a free-standing (0001) film of 7 cation layers cut from wurtzite (P63mc) AlN, bare; r2SCAN+rVV10 (remark: not checked against measurements; includes the effect of the field from its faces' net charge; it may have no barrier to the lower form; only metastable); excess stress per face along the cell's 3.10 Å edge (positive if tensile): -4.14 N/m; excess stress per face perpendicular to the cell's 3.10 Å edge (positive if tensile): -4.14 N/m; magnitude of the shear excess stress per face along the cell's 3.10 Å edge: 0.00 N/m